Calculated properties

1. RaSrMgP2 (Cmc21): r2SCAN+rVV10 V_zz at the Ra nucleus 24.0 ×10²¹ V/m², asymmetry parameter of the electric field gradient at Ra 0.86, V_zz at the Sr nucleus 5.00 ×10²¹ V/m², asymmetry parameter of the electric field gradient at Sr 0.04, magnitude of e²qQ/h at the Sr site 36.9 MHz, highest pure quadrupole resonance frequency of strontium 6.15 MHz